## Pt3Y7 [P63mc]
r2SCAN results
density: 7.44 g/cm³
energy above competing phases: 15 meV/atom
cohesive energy: 5.47 eV/atom
states at Fermi level: 1.13 per eV per atom